Crystal, Symmetry, Theory, Theoretical difference between the minimum direct gap and the fundamental gap with the optimally tuned hybrid functional [eV]
Cd2AlTaO6, No. 14, "an optimally tuned hybrid (PBE-based, with a spin-orbit correction)", 0.00